Calculated properties

We ran r2SCAN on a (11$\bar{2}$0) thin film of BaO$_2$Sr (around 8 Å thick, {110} surface in the parent cubic setting, substitutional Mg on the outermost Ba sites) and found that its electron affinity χ is 1.76 eV.

We ran LAK on the (100) surface of TiO2(B) in C2/m (5.9 Å film) and found that its electron affinity χ is 4.53 eV. In the lab, TiO2 (phase not stated) shows an electron affinity of 4.2 eV (approximate, solar cell photoanode).

We ran LDA on a sheet of TiPBr in P3m1 (1 layer) (remark: doubtful) and found that its electron affinity χ is 4.41 eV.

When the (10-10) surface of Pb2SSe in R-3m (4.9 Å film) is calculated with PBE, the electron affinity χ is 3.51 eV.

We ran PBE on a (11$\bar{2}$0)-oriented surface of Al$_3$GaSb$_4$ in R3m (thickness t = 6.6 Å) and found that its electron affinity χ is 4.76 eV.

When a (0001)-oriented surface of alpha-quartz GeO$_2$ (thickness t = 7.6 Å) is calculated with PBEsol, the electron affinity χ is 5.56 eV.

We ran PBEsol on the (11-20) surface of Cd2AsI in R3m (6.7 Å film) and found that its electron affinity χ is 3.88 eV.

When the (010) surface of monoclinic KO3Cl in P21/m (14.0 Å film) is calculated with HSE06@PBE, the electron affinity χ is 0.93 eV.

We ran PBE on a 2D slab of 3R-S$_2$W in R3m (1 ML) and found that its electron affinity χ is 3.59 eV.

When a (110)-oriented surface of zinc-blende GaN (thickness t = 9.5 Å) is calculated with PBE0@PBE, the electron affinity χ is 3.35 eV. In experiments on GaN (P63mc), the electron affinity is 4.1 eV (n-type).

We ran rev-vdW-DF2 on a (001)-oriented surface of AsCd in Pbca (thickness t = 8.0 Å) and found that its electron affinity χ is 4.09 eV.

We ran PBE+D3 on a 2D slab of In$_2$SeTe in R3m (3L) (remark: doubtful) and found that its electron affinity χ is 4.70 eV.

We ran HSE06@PBE on a 2D slab of OPb$_4$S$_3$ and found that its electron affinity χ is 2.91 eV.

When a (100)-oriented surface of Ge$_3$SiSn$_2$ in Imm2 (6.3-Å-thick slab passivated with hydrogen) is calculated with PBE, the electron affinity χ is 3.76 eV.

We ran r2SCAN+SOC on a 2D slab of GaSe (with -1% equibiaxial strain applied in the sheet plane) and found that its electron affinity χ is 3.38 eV.

We ran PBEsol on the (11-20) surface of Rb2PdC2 in P-3m1 (10.7 Å film) and found that its electron affinity χ is 1.22 eV.

We ran PW91 on a (110)-oriented surface of chalcopyrite As$_2$SnZn (thickness t = 6.2 Å) and found that its electron affinity χ is 4.74 eV.

When a 2D slab of BN in Fmm2 (2L) is calculated with optB88-vdW, the electron affinity χ is 1.77 eV. Experiment gives BN (cubic, F-43m) an electron affinity of -0.3 eV.

We ran PBEsol on a sheet of In5GaTe6 and found that its electron affinity χ is 3.92 eV.

When the (11-20) surface of Cd2PCl in P3m1 (8.6 Å film) is calculated with SCAN, the electron affinity χ is 4.35 eV.

When a (110) film of GaP (about 8 Å thick) is calculated with SCAN, the electron affinity χ is 4.18 eV.

We ran r2SCAN on a (001)-oriented surface of m-HfO$_2$ (thickness t = 7.8 Å) (remark: doubtful: the cells may differ in a second way, such as a distortion that only some of them made, so their differences needn't come from the stated change) and found that its electron affinity χ is 2.79 eV. In experiments on HfO2 (phase not stated), the electron affinity is 2.7 eV.

We ran vdW-DF-C09 on a 2D slab of H$_6$Na$_2$O$_6$Sn in R$\bar{3}$ (2L) and found that its electron affinity χ is 2.23 eV.

We ran HSE06 on a (010)-oriented surface of Al$_4$AsP$_2$Sb in Cm (thickness t = 10.1 Å) and found that its electron affinity χ is 4.34 eV.

We ran LDA on the (100) surface of alpha-cristobalite-like CO2 in P41212 (4.1 Å film) and found that its electron affinity χ is 3.28 eV.

When a 2D slab of HfS$_8$Sn$_3$ in P$\bar{3}$m1 (1 ML) is calculated with HSE06@PBE, the electron affinity χ is 5.54 eV.

We ran LAK on a (0001)-oriented surface of FLuO in R$\bar{3}$m (thickness t = 12.4 Å) and found that its electron affinity χ is 1.99 eV.

We ran PBEsol on a (110) thin film of InP (thickness of about 8 Å, with substitution of the outermost P by N) and found that its electron affinity χ is 4.65 eV.

We ran HSE06@PBE on a (11$\bar{2}$0)-oriented surface of AlGaP$_2$ in R3m (thickness t = 11.7 Å) and found that its electron affinity χ is 4.06 eV.

When a 2D slab of 1T-Se$_2$Sn in P$\bar{3}$m1 (2L) is calculated with LDA, the electron affinity χ is 5.64 eV. In experiments on Se2Sn (P-3m1), the electron affinity is 5.18 eV (n-type).

We ran PBEsol+D3 on a (11$\bar{2}$0)-oriented surface of CuPt-ordered AsGa$_2$P (thickness t = 6.0 Å) and found that its electron affinity χ is 4.97 eV.

When a 2D slab of BrNSn$_2$ in Pmn2$_1$ (2L) is calculated with PBE+D3(BJ), the electron affinity χ is 4.90 eV.